DFT results

| formula | symmetry | case | theory | result |
|---|---|---|---|---|
| orthorhombic LiBr·H2O | Cmcm | ion: Li, by: vacancy, directions: 3 | r²SCAN (on a learned potential's structures, which DFT didn't relax again where its forces were small, with any size correction from that potential's own relaxations) | migration barrier for Li by vacancies in all three directions 0.28 eV |
| monoclinic OsPS | P21/c | - | r2SCAN | bulk modulus 192 GPa |
| (10-10) hexagonal Y-Tc compound YTc2 surface | P63/mmc | - | PBE | surface energy 1.69 J/m² |
| (101) perovskite SrHfS3 surface | Pnma | - | r²SCAN+rVV10 | surface energy 0.84 J/m² |
| orthorhombic SmFe2B2 (samarium iron boride) | Fddd | - | PBEsol | density 7.74 g/cm³; states at Fermi level 0.84 per eV per atom |
| rhombohedral ordered Na0.5Li0.5F | R-3m | - | r2SCAN | calculated band gap 8.24 eV |
| orthorhombic W-Os-Pt compound W2Os2Pt | Cmcm | - | PBEsol | net magnetic moment 0.00 μB per atom |
| (0001) trigonal Ba-Rh-Pt compound Ba4RhPt3 surface | P-3m1 | - | r2SCAN | surface energy 0.73 J/m² |
| trigonal Ba-Y-Rh compound Ba2Y4Rh11 | P-3m1 | - | PBE | density 8.48 g/cm³; energy above competing phases 19 meV/atom; cohesive energy 5.45 eV/atom; states at Fermi level 0.65 per eV per atom |
| CaThGe3 | Immm | - | PBEsol | net magnetic moment 0.00 μB per atom |
| cubic La-Au-Pb compound LaAuPb | F-43m | - | r2SCAN | calculated band gap 0.00 eV |
| (10-11) hexagonal Ba-Ag compound BaAg2 surface | P6/mmm | - | r2SCAN | surface energy 0.52 J/m² |
| cubic NbMnSb (niobium manganese antimonide) | F-43m | - | r2SCAN | calculated band gap 0.00 eV |
| tetragonal La-Re-Al compound LaRe4Al8 | I4/mmm | - | r2SCAN | net magnetic moment 0.00 μB per atom |
| monoclinic ZnPdCl4 (zinc palladium chloride) | C2/c | - | r2SCAN | formation energy -1.00 eV per atom |
| monoclinic Sr(H2PO2)2 | C2/c | - | r²SCAN+rVV10 | formation energy -1.66 eV per atom |